Within hybrid DFT (HSE06), ordered Cd₀.₂₅Mg₀.₇₅O [R3m] (remark: doubtful: it includes the strain energy of another functional's geometry) is found to have a ΔEf of -2.22 eV/atom.
TiCu₂Ga [Fm3̄m] was studied in r²SCAN+SOC, where its calculated bandgap equals 0.00 eV.